Simulation summary

HfSiO4 with an amorphous structure, one Kr atom, solute at rest in its lowest-energy site in one amorphous cell, centred 2.59 Å from the nearest atom of the solute-free host, minimum solute–host separation r(Kr–O) = 2.82 Å by r2SCAN+rVV10 (remark: a learned potential made the glass) → highest harmonic normal-mode frequency of the gas species with the glass network fixed 130 cm⁻¹, rigid-host harmonic frequency ω of guest mode 2 (in descending order of frequency) 70 cm⁻¹, 3rd highest harmonic frequency from the guest-only partial Hessian 60 cm⁻¹